Computed values

Au2Cu2AlIn3Te8 in C2
functional: DFT (PBEsol)
energy relative to the composition-weighted average of AuCuIn2Te4 and AuCuAl2Te4 in their I-4 forms: 5.334 meV/atom